Formula, Symmetry, Method, Rigidity modulus [GPa], Modulus of elasticity [GPa], Poisson's ratio ν, Crystal density [g/cm3], Bulk modulus [GPa], Universal anisotropy
Pd5AuIn2, "I4/mmm, No. 139", r2SCAN meta-GGA, 51.9, 140, 0.35, 12.2, 158, 0.76
SrAgSb, P63/mmc, r2SCAN+rVV10, 32.3, 79.6, 0.23, 6.27, 45.4, 0.50